Calculated properties

Q: What does DFT (r2SCAN) give for Zn2GeSe4 (I-4)?
A: The electronic permittivity by r2SCAN is 7.29.

Q: What does DFT (r2SCAN) give for B-Ta2O5?
A: The electronic permittivity by r2SCAN is 5.17.
When Ta2O5 (phase not stated) is measured, the electronic permittivity is 4.8.

Task: estimate the DFT (r2SCAN) result for BaCu2GeSe4 (P3121).
Answer: electronic permittivity by r2SCAN 8.69

Q: What does DFT (r2SCAN) give for CuAlSeS (Cc)?
A: The electronic permittivity by r2SCAN is 6.48.

Task: estimate the DFT (r2SCAN) result for Tl2BaO2 (R-3m).
Answer: electronic permittivity by r2SCAN 6.29

Q: What does DFT (r2SCAN) give for Ca3In2O6 (Pmc21)?
A: The electronic permittivity by r2SCAN is 3.90.

Task: estimate the DFT (r2SCAN) result for ordered AgGa0.5Al0.5Se2 (I-4).
Answer: electronic permittivity by r2SCAN 6.83

Task: estimate the DFT (r2SCAN) result for Sr3Ge2As4 (P21/c).
Answer: electronic permittivity by r2SCAN 9.73

Q: What does DFT (r2SCAN) give for ZrGeO4 (I41/amd)?
A: The electronic permittivity by r2SCAN is 4.18.

Q: What does DFT (r2SCAN) give for Sc2WO6 (P42/mnm)?
A: The electronic permittivity by r2SCAN is 5.07.

Q: What does DFT (r2SCAN) give for Sr2Zr7O16 (R-3)?
A: The electronic permittivity by r2SCAN is 4.47.

Q: What does DFT (r2SCAN) give for CuPt-ordered Ga0.5Al0.5As (R3m)?
A: The electronic permittivity by r2SCAN is 9.72.